Calculations on a 2D form of Hf₂S₃Se [P-3m1, trigonal] (layer count 1) with r²SCAN+D3(BJ) yield an IP of 6.42 eV. Calculations on the (010) surface of BiIn3Se6 [P21/m] (4.1 Å film) with hybrid DFT (HSE06) yield an IP of 6.22 eV. With rVV10, we obtain for a sheet of PtSSe [P-3m1] (1 layer) (remark: doubtful) an IP of 6.48 eV. With HSE12s, we obtain for K₂HSBr (010) [P2₁/m, monoclinic] (14.4 Å thick film) an IP of 5.62 eV. With hybrid DFT (HSE06), we obtain for the (10-10) surface plane of lead cadmium sulfide Pb₅CdS₆ [P-3m1, trigonal] (10.7 Å thick film) an IP of 5.20 eV. Calculations on AlSiP₃ (001) [Pnma, orthorhombic] (6.1 Å thick film) with DFT (LDA) yield an IP of 5.34 eV. With hybrid DFT (HSE06), we obtain for the (110) surface of WSb2S [C2/m] (12.5 Å film) an IP of 4.62 eV. Calculations on the (11-20) surface plane of strontium aluminum arsenide SrAl₂As₂ [P6₃/mmc, hexagonal] (8.0 Å thick film) with hybrid DFT (HSE06) yield an IP of 3.77 eV. With hybrid DFT (HSE06), we obtain for In₆P₅As (100) [C2, monoclinic] (6.3 Å thick film) an IP of 5.52 eV. With DFT-PBEsol, we obtain for the (010) surface plane of cesium sodium vanadium oxide Cs₂NaVO₄ [P2₁/m, monoclinic] (15.3 Å thick film) an IP of 5.26 eV. Calculations on the (100) surface plane of titanium sulfide TiS [I4₁md, tetragonal] (11.2 Å thick film) with r²SCAN+D3(BJ)-ATM yield an IP of 4.51 eV. Calculations on CdCN₂ (110) [I-42d, tetragonal] (10.3 Å thick film) with WC yield an IP of 5.92 eV. With WC, we obtain for Gd2S3-type Y₂O₃ (001) (19.2 Å thick film) an IP of 4.05 eV. With rVV10, we obtain for a sheet of CoCl3 [C2/m] (2 layers) an IP of 6.72 eV. With mBEEF, we obtain for the (110) surface plane of nickel aluminum sulfide NiAlS₂ [I-42d, tetragonal] (5.5 Å thick film) an IP of 5.26 eV. With rVV10, we obtain for a 2D form of hafnium zirconium titanium sulfide HfZrTiS₆ [Cm, monoclinic] (2-layer slab) an IP of 6.36 eV. Calculations on a 2D form of W₂S₂SeTe [Cm, monoclinic] (2-layer slab) with MS-B86bl (remark: doubtful) yield an IP of 5.74 eV. Calculations on a 2D form of lead oxide PbO [P6₃mc, hexagonal] (4-layer slab) with TASK (remark: doubtful) yield an IP of 4.02 eV. With r²SCAN+D3(BJ), we obtain for a 2D form of ZrS₂IBr [P-1, triclinic] (2-layer slab) an IP of 6.27 eV. With DFT (LDA), we obtain for LaAgSeTe (11-20) [R-3m, rhombohedral] (7.1 Å thick film) an IP of 4.69 eV. Calculations on the (11-20) surface plane of radium tin fluoride RaSnF₆ [R-3, rhombohedral] (3.8 Å thick film) with HISS+SOC yield an IP of 11.40 eV. Calculations on Zn_In in a sheet of InGeS₃ (substituted fraction x = 1/8) with HISS (remark: doubtful: the k-mesh, or the interpolation on it, may be too coarse) yield an IP of 6.95 eV. With DFT (r2SCAN), we obtain for In₅NP₃As (11-20) [R3m, rhombohedral] (6.1 Å thick film) an IP of 5.21 eV. With r²SCAN+rVV10, we obtain for the (11-20) surface of In4AlN2As3 [R3m] (7.8 Å film) an IP of 5.23 eV.